Calculated properties

Formula & Symmetry & Functional & Result \\
\hline
Pa$_{3}$NpN$_{7}$ & Cmcm & r2SCAN & electron density of states mass 3.2 m_e; effective density of conduction states at 300 K 1.4e+20 per cm³; distance to the next conduction band of its spin 0.00 eV; distance to the conduction bottom of the other spin 0.17 eV; hole mass 23 m_e; hole density of states mass 11 m_e \\
Ca$_{9}$Y$_{3}$Co$_{4}$O$_{24}$ & P1 & r2SCAN+U & electron density of states mass 8.0 m_e; effective density of conduction states at 300 K 5.7e+20 per cm³; distance to the next conduction band of its spin 0.05 eV; distance to the conduction bottom of the other spin 0.70 eV; hole mass 9.0 m_e; hole density of states mass 6.4 m_e \\
BaY$_{2}$O$_{4}$ (barium yttrium oxide) & Fd-3m & r2SCAN & electron density of states mass 0.48 m_e; effective density of conduction states at 300 K 8.4e+18 per cm³; distance to the next conduction band 0.44 eV; hole mass 1.6 m_e; hole density of states mass 5.2 m_e; effective density of valence states at 300 K 3e+20 per cm³ \\
Ag$_{3}$TaO$_{4}$ & C2/c & r2SCAN & electron density of states mass 1.7 m_e; effective density of conduction states at 300 K 5.3e+19 per cm³; distance to the next conduction band 0.96 eV; hole mass 1.8 m_e; hole density of states mass 3.6 m_e; effective density of valence states at 300 K 1.7e+20 per cm³ \\
LiTaO$_{3}$ (lithium metatantalate) & P4mm & r2SCAN & electron density of states mass 1.3 m_e; effective density of conduction states at 300 K 3.6e+19 per cm³; distance to the next conduction band 1.41 eV; hole mass 1.7 m_e; hole density of states mass 8.3 m_e; effective density of valence states at 300 K 6e+20 per cm³ \\
norbergite-type Fe$_{3}$BO$_{6}$ & - & r2SCAN+U & electron density of states mass 9.9 m_e; effective density of conduction states at 300 K 7.9e+20 per cm³; distance to the next conduction band of its spin 0.01 eV; hole mass 1.6 m_e; hole density of states mass 1.6 m_e; effective density of valence states at 300 K 4.9e+19 per cm³ \\
Bi3O4Cl & C2/c & r2SCAN & electron density of states mass 0.38 m_e; effective density of conduction states at 300 K 5.8e+18 per cm³; distance to the next conduction band 0.57 eV; hole mass 4.8 m_e; hole density of states mass 5.9 m_e; effective density of valence states at 300 K 3.6e+20 per cm³ \\
C28H40B2N8Ni & P-1 & r2SCAN+rVV10 & electron density of states mass 18 m_e; effective density of conduction states at 300 K 1.9e+21 per cm³; distance to the next conduction band 1.30 eV; hole density of states mass 20 m_e; effective density of valence states at 300 K 2.2e+21 per cm³; distance to the next valence band 0.30 eV \\
Ag$_{3}$P$_{2}$O$_{7}$ & Imma & r2SCAN & electron density of states mass 2.3 m_e; effective density of conduction states at 300 K 9e+19 per cm³; distance to the next conduction band of its spin 1.89 eV; hole mass 1.2 m_e; hole density of states mass 1.3 m_e; effective density of valence states at 300 K 3.7e+19 per cm³ \\
YNi3Co4O12 & Im-3 & r2SCAN+U & electron density of states mass 5.2 m_e; effective density of conduction states at 300 K 2.9e+20 per cm³; distance to the next conduction band of its spin 0.01 eV; distance to the conduction bottom of the other spin 0.02 eV; hole mass 3.8 m_e; hole density of states mass 7.1 m_e \\
PrP3O9·3H2O & P-6 & r2SCAN & electron density of states mass 0.53 m_e; effective density of conduction states at 300 K 9.7e+18 per cm³; distance to the next conduction band 1.26 eV; hole mass 15 m_e; hole density of states mass 21 m_e; effective density of valence states at 300 K 2.5e+21 per cm³ \\
Cu$_3$CeCs$_2$F$_{12}$ & R-3m & r2SCAN & electron density of states mass 35 m_e; effective density of conduction states at 300 K 5.2e+21 per cm³; distance to the next conduction band of its spin 0.19 eV; distance to the conduction bottom of the other spin 0.01 eV; hole mass 17 m_e; hole density of states mass 8.4 m_e \\